Within B2GP-PLYP-D3(BJ)//ωB97X-D3(BJ), the gas-phase dissociative ionization e⁻ + Si(nBu)Cl2 → Si(nBu)Cl + Cl⁺ + 2 e⁻ (remark: not checked against measurements) is found to have a thermodynamic threshold energy at 0 K of 16.27 eV.

the SiCl3⁺ + SH + 2e⁻ channel in electron ionization of gas-phase SiCl3(SH) was studied in ωB97M-V//ωB97X-D3(BJ) (remark: not checked against measurements), where its thermodynamic threshold energy at 0 K equals 11.61 eV.